DFT results

Q: What does r²SCAN give for Hf3Rh2Cu in P4/mmm, tetragonal?
A: The mean Bader charge (Hf) is 1.53 e, the mean Bader charge (Rh) is -1.67 e and the mean Bader charge (Cu) is -1.23 e.

Task: estimate the r²SCAN result for YPd7Si2 in I4/mmm, tetragonal.
Answer: mean Bader charge (Y) 1.74 e, mean Bader charge (Pd) -0.51 e and mean Bader charge (Si) 0.92 e

Q: What does r²SCAN give for Mo4Rh3Pt2 in C2/m, monoclinic?
A: The mean Bader charge (Mo) is 0.79 e, the mean Bader charge (Rh) is -0.45 e and the mean Bader charge (Pt) is -0.92 e.

Task: estimate the r²SCAN result for HfIn2 in Pnma, orthorhombic.
Answer: mean Bader charge (Hf) 1.01 e and mean Bader charge (In) -0.50 e

Task: estimate the r²SCAN result for Sc3MgN in C2/m, monoclinic.
Answer: mean Bader charge (Sc) 0.86 e, mean Bader charge (Mg) -0.47 e and mean Bader charge (N) -2.12 e

Task: estimate the r²SCAN result for CaMg2TeO6 in R3, rhombohedral.
Answer: mean Bader charge (Ca) 1.60 e, mean Bader charge (Mg) 1.76 e, mean Bader charge (Te) 3.41 e and mean Bader charge (O) -1.42 e

Task: estimate the r²SCAN result for Y2Fe9Al8 in R-3m, rhombohedral.
Answer: mean Bader charge (Y) 1.57 e, mean Bader charge (Fe) -1.16 e and mean Bader charge (Al) 0.91 e

Task: estimate the r²SCAN result for Hf2NbRu3 in P4/mmm.
Answer: mean Bader charge (Hf) 1.57 e, mean Bader charge (Nb) 1.13 e and mean Bader charge (Ru) -1.42 e

Task: estimate the r²SCAN result for Ag2Au3Ga2 in C2/m.
Answer: mean Bader charge (Ag) 0.13 e, mean Bader charge (Au) -0.45 e and mean Bader charge (Ga) 0.54 e

Q: What does r²SCAN give for CaGa2SiO6 in C2/c, monoclinic?
A: The mean Bader charge (Ca) is 1.65 e, the mean Bader charge (Ga) is 1.97 e, the mean Bader charge (Si) is 3.33 e and the mean Bader charge (O) is -1.49 e.

Q: What does r²SCAN give for MnCuSb2 in P-3m1, trigonal?
A: The mean Bader charge (Mn) is 0.59 e, the mean Bader charge (Cu) is -0.01 e and the mean Bader charge (Sb) is -0.29 e.

Task: estimate the r2SCAN+rVV10 result for La4PtAsTe2 in P2/m, monoclinic.
Answer: mean Bader charge (La) 1.58 e, mean Bader charge (Pt) -1.92 e, mean Bader charge (As) -1.76 e and mean Bader charge (Te) -1.32 e

Task: estimate the r²SCAN result for ordered Sn0.5Ge0.5F3 in C2/c, monoclinic.
Answer: mean Bader charge (Sn) 1.71 e, mean Bader charge (Ge) 2.80 e and mean Bader charge (F) -0.75 e

Q: What does r2SCAN+rVV10 give for YAgSn2Se4 in P2/m, monoclinic?
A: The mean Bader charge (Ag) is 0.38 e, the mean Bader charge (Y) is 1.93 e, the mean Bader charge (Sn) is 0.96 e and the mean Bader charge (Se) is -1.06 e.

Task: estimate the r²SCAN result for Rb2(O2)F6 in P1, triclinic.
Answer: mean Bader charge (Rb) 0.93 e, mean Bader charge (O) 0.27 e and mean Bader charge (F) -0.40 e

Q: What does r²SCAN give for CaMgB2O5 in P21/c?
A: The mean Bader charge (Ca) is 1.64 e, the mean Bader charge (Mg) is 1.77 e, the mean Bader charge (B) is 2.42 e and the mean Bader charge (O) is -1.65 e.

Task: estimate the r²SCAN result for Zr2Ti5NbCo2 in P4/mbm, tetragonal.
Answer: mean Bader charge (Zr) 0.57 e, mean Bader charge (Ti) 0.87 e, mean Bader charge (Nb) -1.39 e and mean Bader charge (Co) -2.05 e

Task: estimate the r²SCAN result for MgZrAu2Ga2 in P-6m2, hexagonal.
Answer: mean Bader charge (Mg) 1.62 e, mean Bader charge (Zr) 1.57 e, mean Bader charge (Au) -1.45 e and mean Bader charge (Ga) -0.14 e

Task: estimate the r²SCAN result for ordered MgSe0.2S0.8 in I4/mmm, tetragonal.
Answer: mean Bader charge (Mg) 1.71 e, mean Bader charge (Se) -1.68 e and mean Bader charge (S) -1.71 e

Task: estimate the r2SCAN+rVV10 result for Ba5Bi2P in C2/c, monoclinic.
Answer: mean Bader charge (Ba) 1.15 e, mean Bader charge (Bi) -1.91 e and mean Bader charge (P) -1.93 e

Q: What does r²SCAN give for BaCuPaS4 in P21/m, monoclinic?
A: The mean Bader charge (Ba) is 1.52 e, the mean Bader charge (Cu) is 0.48 e, the mean Bader charge (Pa) is 2.32 e and the mean Bader charge (S) is -1.08 e.

Q: What does r²SCAN give for Ca3AgAu3 in Imm2, orthorhombic?
A: The mean Bader charge (Ca) is 1.42 e, the mean Bader charge (Ag) is -0.60 e and the mean Bader charge (Au) is -1.22 e.

Q: What does r2SCAN+rVV10 give for RbPa2SbS8 in Cm, monoclinic?
A: The mean Bader charge (Rb) is 0.82 e, the mean Bader charge (Pa) is 2.33 e, the mean Bader charge (Sb) is 1.26 e and the mean Bader charge (S) is -0.84 e.

Task: estimate the r²SCAN result for Sr2Pt4AgSi3 in P-4m2, tetragonal.
Answer: mean Bader charge (Sr) 1.44 e, mean Bader charge (Pt) -1.30 e, mean Bader charge (Ag) -0.03 e and mean Bader charge (Si) 0.78 e

Task: estimate the r2SCAN+rVV10 result for LaCuCl4 in I41/amd, tetragonal.
Answer: mean Bader charge (La) 2.13 e, mean Bader charge (Cu) 0.69 e and mean Bader charge (Cl) -0.70 e

Task: estimate the r²SCAN result for La2Ru3Si5 in Ibam, orthorhombic.
Answer: mean Bader charge (La) 1.50 e, mean Bader charge (Ru) -0.94 e and mean Bader charge (Si) -0.04 e

Q: What does r2SCAN+rVV10 give for Cs2RbIrBr6 in Fm-3m, cubic?
A: The mean Bader charge (Cs) is 0.87 e, the mean Bader charge (Rb) is 0.82 e, the mean Bader charge (Ir) is 0.74 e and the mean Bader charge (Br) is -0.55 e.

Task: estimate the r²SCAN result for LaZrNi8B2 in P6/mmm, hexagonal.
Answer: mean Bader charge (La) 1.39 e, mean Bader charge (Zr) 1.72 e, mean Bader charge (Ni) -0.31 e and mean Bader charge (B) -0.30 e

Task: estimate the r²SCAN result for Nb14WRh in Cmmm, orthorhombic.
Answer: mean Bader charge (Nb) 0.17 e, mean Bader charge (W) -0.88 e and mean Bader charge (Rh) -1.43 e

Task: estimate the r2SCAN+rVV10 result for Fr2NaAlSb2 in Ibam, orthorhombic.
Answer: mean Bader charge (Fr) 0.68 e, mean Bader charge (Na) 0.79 e, mean Bader charge (Al) 1.59 e and mean Bader charge (Sb) -1.87 e

Task: estimate the r²SCAN result for MnSnSb in Fmmm, orthorhombic.
Answer: mean Bader charge (Mn) 0.45 e, mean Bader charge (Sn) -0.10 e and mean Bader charge (Sb) -0.35 e

Task: estimate the r²SCAN result for La2PdCuAs2O2 in P-4m2, tetragonal.
Answer: mean Bader charge (La) 2.00 e, mean Bader charge (Pd) -0.30 e, mean Bader charge (Cu) 0.20 e, mean Bader charge (As) -0.60 e and mean Bader charge (O) -1.35 e